DFT results

| Formula | Space group | System | Theory | Remark | Result |
|---|---|---|---|---|---|
| Ru(0001) + 1.0 F nm⁻² (terrace) | - | etch step *RuOF + *F → RuOF2(g) (the Ru is an adatom, and takes F from the terrace), 1.01 nm² cell | RPBE//r²SCAN+rVV10 | not checked against measurements; its electronic state is in doubt; the open-shell product is less sure | overall barrier height with desorption, max(E$_{j}$ − E$_{i}$) for state j after state i 3.21 eV |
| amorphous-phase InGaZnO$_{4}$ | - | O atom (neighbours Ga at 1.86 Å (which has 4 O), Zn at 1.91 Å (4 O), Zn at 2.10 Å (5 O), Ga at 2.29 Å (5 O); 2.37 Å from the defect) at an O vacancy (charge +2; the missing O was bonded to 2 In, 1 Ga and 1 Zn; nearest metals Ga at 2.2 Å, Zn at 2.4 Å, In at 2.4 Å, In at 3.0 Å and Zn at 3.4 Å) | LAK with a full core hole on r²SCAN geometries | such values missed their lab check; a learned potential made the glass | oxygen K-edge absorption threshold shift ΔE relative to the same atom in the absence of the defect -0.85 eV; O K-edge absorption centroid shift relative to the same atom without the defect -0.36 eV |
| α-cristobalite SiO2(101) with 4.9 single silanols per nm² | - | Cl atom (in Cl4Ta; bonded to Ta; accepting an H bond from O; one of 3 alike) of the adsorbed product of the step O-H* + TaCl5 → O-TaCl4* + HCl, coverage 0.61 per nm² | r²SCAN+rVV10 | the product may have lower forms | d(Cl–Ta) 2.37 Å; H···acceptor distance of the hydrogen bond accepted from O 2.25 Å; height relative to the topmost heavy atom of the surface before adsorption 1.2 Å |
| mono-F-terminated Si(100)-(2×1) (one F bonded to each dimer atom) | - | etch step (*Ge)(*Si)(*SiF)SiF + HF(g) → (*Ge)(*Si)SiF2 + *SiHF (HF breaking the Si-Si dimer bond; Ge in place of one of the site's Si neighbours), 1.18 nm² cell | rev-vdW-DF2//r²SCAN+rVV10 | not checked against measurements | adsorption energy of the reactant in the initial state, negative when bound -0.33 eV; reaction energy from the separated reactants to the product -1.47 eV |
| the reaction N2H4* + F* → NH2NH* + HF* on Mo(110) precovered with 10.7 F per nm² | - | 1.12 nm² cell | rev-vdW-DF2 | not checked against measurements; the layer rearranges into a higher form than its reference, and a lower one may exist; an adsorbed state may be short-lived; the layer has a lower arrangement that the search missed | reaction energy at infinite separation of the adsorbed species 0.51 eV |
| freestanding (110)-oriented monoclinic HfO$_{2}$ (P21/c) thin film with a thickness of 8 cation layers | - | at +1.5% biaxial strain, bare | PBEsol on r²SCAN+rVV10 geometries | not checked against measurements | specific surface energy (mean of both faces, relative to the equally strained crystal) 1.48 J/m2; ΔE vs. unstrained bulk m-phase (P21/c) 466.1 meV per cation; energy of the bulk counterpart under the same strain above the strain-free bulk P21/c phase 15.1 meV per cation; vacuum-level difference ΔE$_{vac}$ between the two sides (absolute value) 0.00 eV |
| alpha-Al$_{2}$O$_{3}$ | R$\bar{3}$c, no. 167 | F$_{O}$-F$_{O}$, in its lowest form at each charge | HSE06 | the pair may not be bound; its two charges lie on unlike sites or axes; not checked against measurements | (+2/0) thermodynamic transition level above the valence band edge 6.63 eV; pressure coefficient of the energy separation from the VBM up to the (+2/0) level 20 meV/GPa; pressure coefficient of the energy separation from the (+2/0) level up to the CBM 31 meV/GPa |
| gas-phase dissociative ionization e⁻ + SiPh(OMe)2 → SiPh(OMe) + OCH3⁺ (rearranged) + 2 e⁻ | - | - | PBE0-D3(BJ)//ωB97X-D3(BJ) | not checked against measurements | thermochemical threshold at 0 K 10.56 eV |